DFT results

Formula, Space group, Theory, Result
Ca6AgAl, I4/mmm, DFT (r2SCAN), nearest neighbours (Ca–Ag) 3.22 Å; nearest neighbours (Ca–Al) 3.22 Å; nearest neighbours (Ca–Ca) 3.51 Å
Sc2NiRu, P4/mmm, DFT (r2SCAN), nearest neighbours (Sc–Ru) 2.74 Å; nearest neighbours (Sc–Ni) 2.75 Å